Calculations on La2CoPtC in P4/mmm with optB88-vdW yield a formation energy of -0.7 eV/atom. With PBEsol, we obtain for NiCu<sub>3</sub>Te<sub>4</sub> in No. 215 a formation energy of 0.0 eV/atom. With LDA, we obtain for VZrHf<sub>2</sub>N<sub>4</sub> in No. 47 (at 12 GPa) a net magnetic moment of 0.0 μB/atom. With r2SCAN+D3(BJ), we obtain for C<sub>14</sub>H<sub>4</sub>Se<sub>12</sub> in No. 2 a volume of 17 Å³/atom. With PBEsol, we obtain for CsHTe in P21/m (at 1 GPa) a density of 4.712 g/cm³, a mean distance to the nearest neighbour of 2.116 Å, a shortest distance from H to its first shell of neighbours of 1.683 Å, a longest distance from H to its first shell of neighbours of 1.683 Å and a change in volume of -17.41 %. Calculations on Al<sub>2</sub>VTi<sub>3</sub>N<sub>2</sub> in No. 187 with WC (remark: doubtful: it includes the strain energy of another functional's geometry) yield an energy relative to the P3m1 order of 0.098 meV/atom. Calculations on CsRbCu2F6 in I422 (at 4 GPa) with MS-B86bl yield a volume of 15 Å³/atom. With r2SCAN, we obtain for Al<sub>6</sub>Zn<sub>6</sub>ScY<sub>2</sub> in No. 69 (-1.2% uniaxial strain along [001]) a lattice constant a of 5.690 Å, a lattice constant b of 11.04 Å, a lattice constant c of 16.86 Å, a density of 4.872 g/cm³, a mean distance to the nearest neighbour of 2.569 Å and a shortest distance from Y to its first shell of neighbours of 3.048 Å. With PBEsol, we obtain for OsMoTa<sub>2</sub> in No. 225 a volume of 16 Å³/atom. With LDA, we obtain for Al<sub>2</sub>Mn<sub>3</sub>B<sub>2</sub> in No. 65 (spins alternating (100) planes) (remark: doubtful: it includes the strain energy of another functional's geometry) an energy relative to the ferromagnetic start of -0.77 meV per Mn atom. Calculations on NiPd<sub>4</sub>Co<sub>3</sub> in No. 25 (+1% uniaxial strain along [010]) with PET-OMat-S (machine-learned potential) yield a volume of 13 Å³/atom. Calculations on TaSeS in No. 160 (R3m order with 25% unlike pairs) with mBEEF yield a density of states within about 0.4 eV of the Fermi level of 0.627 states/eV per atom.